First-principles data

LaBiBr6 (No. 174) | r2SCAN | calculated least direct gap 2.75 eV
CsSbAs (No. 82) | r2SCAN+rVV10 | volume 43 Å³/atom